Simulation summary

reaction Mo((CH3)3CN)2* → Mo((CH3)3CN)* + (CH3)3CN* on Mo/Si-terminated tetragonal MoSi2(110) | rev-vdW-DF2 | Mo-N bond length in the transition state (breaking bond) 2.89 Å | abs(ν_imag) at the TS, rigid slab 239 1/cm | net Bader charge of the adsorbate at the transition state -1.52 e | ΔE_ZPE‡ for the forward reaction -0.06 eV